Calculated properties

crystal  space group  method  mean nearest-neighbour (NN) distance of scandium for a coordination number of 6 [Å]
Sc3LuLa4O12  P-1  HSE06  2.115